Simulation summary

We ran DFT-r2SCAN on cubic Nb<sub>3</sub>V (Fm-3m) and found that its DOS within ~0.4 eV of E<sub>F</sub> is 1.486 states/eV per atom. We ran BEEF-vdW on Sc3ZnGa2 (P4/mmm) and found that its DOS within ~0.4 eV of E<sub>F</sub> is 0.615 states/eV per atom. We ran HISS on Al substituting for Zn in Y2Rh2Zn (Immm) (16.7% Al) and found that its DOS within ~0.4 eV of E<sub>F</sub> is 0.361 states/eV per atom. We ran HISS on Mg<sub>Ti</sub> in orthorhombic TiNi<sub>2</sub>Cu (Pmmn) (1 in 8) and found that its DOS within ~0.4 eV of E<sub>F</sub> is 0.372 states/eV per atom. When a neutral O vacancy in Sc3GaO (P63/mmc) (30-atom cell) is calculated with DFT-r2SCAN, the DOS within ~0.4 eV of E<sub>F</sub> is 0.850 states/eV per atom. When Br substituting for S (site 2 of 6) in NbSn4S6Se4 (P3m1) (1 in 24) is calculated with r²SCAN+rVV10, the DOS within ~0.4 eV of E<sub>F</sub> is 0.235 states/eV per atom. We ran OFR2 on Re<sub>W</sub> (site 1 of 3) in orthorhombic W<sub>3</sub>Rh<sub>5</sub> (Amm2) (1 in 12) and found that its DOS within ~0.4 eV of E<sub>F</sub> is 0.759 states/eV per atom. When Zr<sub>La</sub> (8-fold site) in tetragonal SrMg<sub>4</sub>La<sub>5</sub> (P4/mmm) (1 in 20) is calculated with MVS, the DOS within ~0.4 eV of E<sub>F</sub> is 1.005 states/eV per atom. We ran DFT-PBEsol on Ru<sub>Os</sub> in tetragonal CsRb<sub>2</sub>OsO<sub>4</sub> (I-4m2) (1 in 4) and found that its DOS within ~0.4 eV of E<sub>F</sub> is 0.465 states/eV per atom, its degree of spin polarisation around E<sub>F</sub> is 58.86 %, its net spin magnetic moment per cell is 4 Bohr magnetons and its maximum site-projected spin moment is 0.775 Bohr magnetons. When Vac<sub>Cr</sub><sup>0</sup> (next to 8 Cr) in tetragonal VCr<sub>3</sub> (P4/mmm) (32-atom cell) is calculated with DFT-PBEsol, the DOS within ~0.4 eV of E<sub>F</sub> is 0.793 states/eV per atom. We ran vdW-DF3-opt1 on rhombohedral Ge<sub>3</sub>Te<sub>4</sub> (R-3m) and found that its DOS within ~0.4 eV of E<sub>F</sub> is 0.548 states/eV per atom. When Cl<sub>O</sub> (1-fold site) in trigonal BaYP<sub>2</sub>O<sub>8</sub> (P-3m1) (1 in 24) is calculated with DFT (LDA), the DOS within ~0.4 eV of E<sub>F</sub> is 0.656 states/eV per atom. When F substituting for O (3-fold site) in EuTaO4 (C2/c) (1 in 16) is calculated with DFT-PBEsol, the DOS within ~0.4 eV of E<sub>F</sub> is 1.159 states/eV per atom, the degree of spin polarisation around E<sub>F</sub> is 100 %, the net spin magnetic moment per cell is 25 Bohr magnetons and the maximum site-projected spin moment is 6.198 Bohr magnetons. When Se<sub>As</sub> (next to 3 Ga and 1 In) in monoclinic InGa<sub>3</sub>N<sub>2</sub>As<sub>2</sub> (Pm) (1 in 8) is calculated with HSEsol, the DOS within ~0.4 eV of E<sub>F</sub> is 0.058 states/eV per atom. We ran r²SCAN+SOC on V<sub>Cu</sub><sup>0</sup> in tetragonal Cu<sub>2</sub>ZnGaTe<sub>4</sub> (I-42m) (32-atom cell) and found that its DOS within ~0.4 eV of E<sub>F</sub> is 0.474 states/eV per atom. We ran optB86b-vdW on Fe<sub>Cu</sub> in cubic Pd<sub>7</sub>Cu (Fm-3m) (1 in 4) (remark: doubtful) and found that its DOS within ~0.4 eV of E<sub>F</sub> is 1.332 states/eV per atom and its net spin magnetic moment per cell is 7.703 Bohr magnetons.